DFT results

According to GGA-PBEsol, Hf₂Zr₂N₃ (space group #160) (remark: doubtful) has a N(E) within ~0.4 eV of E_F of 0.434 states/eV per atom.
At the r²SCAN level, the AgInTe₂(112̄0) surface (space group #166) (4.2 Å film) shows a conduction band minimum below the vacuum level of 3.52 eV.
According to GGA-PBE, the (101) surface of CuAl2-type Ta2Ni (space group I4/mcm) (7.5 Å film) (remark: doubtful: it includes the strain energy of another functional's geometry) has a surface energy per unit area of 2.97 J/m².
At the LDA level, an atomically thin sheet of LiSbO₂ (space group #99) (2 layers) shows an electron band mass of 0.37 mₑ.
According to MACE-MPA-0 (machine-learned potential), Be₃LaYAs₄ (space group #187) has a cell volume per atom of 23.4 Å³/atom.
At the GGA-PBE level, a neutral Y interstitial in YTiGe (space group P4/nmm) (24-atom cell) shows a N(E) within ~0.4 eV of E_F of 0.916 states/eV per atom.
According to GGA-PBEsol, Al₄BAs₅ (space group #44) has a calculated bandgap energy of 0.75 eV.
At the GGA-PBEsol level, the LaIrP(110) surface (space group #109) (5.8 Å film) shows a surface energy per unit area of 1.23 J/m².
According to rev-vdW-DF2, Bi substituting for Te in Cd4Se3Te (space group P4/mmm) (1 in 4) (remark: doubtful: it includes the strain energy of another functional's geometry) has an energy of substitution of 1.23 eV.
According to PET-OMat-S (machine-learned potential), PdP₂ (space group #15) has a cell volume per atom of 17.1 Å³/atom.
At the r²SCAN level, the (11-20) surface of hexagonal-diamond Ge (space group P63/mmc) (8.0 Å film, hydrogen-capped) shows an E_vac − E_VBM of 4.82 eV.
At the GGA-PBEsol level, an Au dopant on a Fe site (Au_Fe) in full-Heusler TaFe₂Al (1 in 16) shows an energy of substitution of 2.15 eV.